[r2SCAN meta-GGA] VAl3 (I4/mmm), D022 structure, in shear on (001) along [010], other stresses relaxed: strain perpendicular to the slip plane at a shear strain of 21% = 3.3 %
[HSE06 hybrid DFT] wurtzite ZnO (P63mc), vanadium (V, which isn't a vacancy) on Zn's site, charge +1, spin 1, about C3v symmetry, nucleus: Zn with 4 O at 1.95 to 2.04 Å, 3.22 Å from the atom with the most spin, mean of 3 alike (remark: the isotropic part lacks core polarization): ⁶⁷Zn isotropic hyperfine interaction A_iso = 2.43 MHz, ⁶⁷Zn dipolar hyperfine coupling T (A∥ = a_iso + 2T) = 0.21 MHz
[r2SCAN ΔSCF on r2SCAN+rVV10 geometries] bare monoclinic HfO2(-111), C atom (in C11H10Co2O5; bonded to O and Co; one of 4 alike) of the adsorbed product of the step CCTBA → CO* + C11H10Co2O5* (CCTBA dissociates at its Co-C bond), coverage 0.76 per nm² (remark: not checked against measurements; the product may have lower forms): initial-state part of the C 1s shift (relative to C bonded to O and Co in gaseous CCTBA, a mean over 6 such atoms) = 0.38 eV
[r2SCAN+rVV10//rev-vdW-DF2] the reaction Ti(CH3)Cl3* + H* → Ti(CH3)Cl2* + HCl* on Al-terminated γ-TiAl(110) precovered with 8.8 H per nm², 1.37 nm² cell (remark: the same calculation in rev-vdW-DF2 missed its lab check on clean surfaces' barriers; the energy of spin polarization is rev-vdW-DF2's; only an estimate, as no saddle converged; the slab's lower magnetic state isn't used): energy barrier measured from the isolated adsorbed reactants = 2.39 eV, change in apparent activation energy relative to the clean surface, both measured from the gas phase = 0.39 eV
[r2SCAN ΔSCF on r2SCAN+rVV10 geometries] hydroxylated m-ZrO2(-111) slab with 4.5 bridge-bonded OH per nm² of surface, Ru atom (bonded to 10 C) of intact adsorbed Ru(EtCp)2, adsorbate coverage of 0.75 per nm² (remark: not checked against measurements; less sure for a transition metal in a compound): core-level Ru 3d5/2 binding-energy shift (relative to Ru bonded to 10 C in gaseous Ru(EtCp)2) = -0.44 eV, initial-state part of the Ru 3d5/2 shift (relative to Ru bonded to 10 C in gaseous Ru(EtCp)2) = 0.46 eV, final-state (screening) part of the Ru 3d5/2 shift (relative to Ru bonded to 10 C in gaseous Ru(EtCp)2) = -0.90 eV
[rev-vdW-DF2] subsurface interstitial B under the Ir(100) surface, 1.7 B atoms/nm², most stable site up to 2.15 Å deep (remark: the real surface reconstructs, unlike this one; a host atom moved far off its site): lowest of the three B normal-mode frequencies in a rigid host = 221 1/cm, frequency ν of the second stiffest of the three localized B modes with the host held fixed = 335 1/cm, highest of the three vibrational frequencies of B (host atoms fixed) = 748 1/cm
[RPBE] boundary diffusion of interstitial F along the [001]-axis Σ5 (310) symmetric tilt grain boundary in CsCl-type NiAl (remark: not checked against measurements; a path might leave an antisite behind): migration energy barrier in the [1-30] direction = 1.36 eV, excess migration barrier over bulk for the easiest direction = 0.37 eV, migration barrier in the easiest direction minus the bulk's, plus the segregation energy = -1.67 eV
[LAK on r2SCAN geometries] amorphous Ga2O3, O atom (bonded to 3 Ga at 1.89 to 1.99 Å), defect-free, quenched sample 7 (remark: such values missed their lab check; a learned potential made the glass): ¹⁷O quadrupolar coupling constant C_Q = 2.15 MHz
[r2SCAN+rVV10 on r2SCAN geometries] pristine molybdenum (110) surface, one impact of a neutral 50 eV Ar atom, snapshot at maximum force on the projectile, 75° off normal, 0 K slab, initial line of flight 1.83 and 1.43 Å from two outermost-layer Mo atoms (remark: not checked against measurements; one trajectory, not a mean): potential energy referenced to the undisturbed surface and a distant projectile = 3.47 eV
[r2SCAN meta-GGA] amorphous In-Ga-Zn-O (In:Ga:Zn = 1:2:1), Zn atom (bonded to 4 O; 2.31 Å from the defect) at interstitial H (charge +1; as a hydroxyl; nearest metals Zn at 2.3 Å, In at 2.4 Å, Ga at 2.6 Å, In at 2.6 Å and Ga at 2.8 Å) (remark: such values missed their lab check; a learned potential made the glass): electric quadrupole interaction constant C_Q(⁶⁷Zn) = 26.8 MHz, EFG tensor asymmetry = 0.29
[transition-state theory on r2SCAN+rVV10] otherwise clean Si(001)-2×1 at ε∥ = −1.5%, reaction SiH3* → SiH2* + H* (decomposition of an adsorbed fragment; the group's H moves to a surface Si atom that is three or more bonds from its site, and its Si atom bonds to a surface Si atom that is two bonds from its site) at the two atoms of one dimer (Si-SiH3 and Si-H), surface cell area 2.29 nm² (remark: this method missed its lab check on barriers; a bare dimer is flat rather than buckled in some state; a spin crossing wasn't calculated; its electronic state is in doubt): log₁₀ of the first-order rate constant for barrier crossing at 400 °C, in s⁻¹ = 5.9, log₁₀ of the first-order rate constant for barrier crossing at 600 °C, in s⁻¹ = 7.4, log₁₀ of the first-order rate constant for barrier crossing at 800 °C, in s⁻¹ = 8.4, log₁₀ of the first-order rate constant for barrier crossing at 1000 °C, in s⁻¹ = 9.1
[HISS + one-dimensional multiphonon theory with HSE06 coupling] α-quartz GeO2 (P3121), F on O's site, net spin 1 μB at charge 0 and 0 μB at charge -1, in a metastable form at charge 0 (remark: one charge is never the lowest (negative U); it has rearranged away from the named sites; one vibration describes it poorly; from an extrapolated curve; other routes probably dominate; depends on where the coupling is taken; such values missed their lab check badly, and real capture can be far faster): direct multiphonon hole capture cross-section at 300 K, charge state -1 = 2.5e-21 cm²